Simulation summary

Task: estimate the r²SCAN-L result for B4Zr3 [Immm, orthorhombic].
Answer: density of states within about 0.4 eV of the Fermi level 0.442 states/eV per atom

Q: What does AM05 give for CoGaHfNi [Imm2, orthorhombic]?
A: The density of states within about 0.4 eV of the Fermi level is 0.794 states/eV per atom.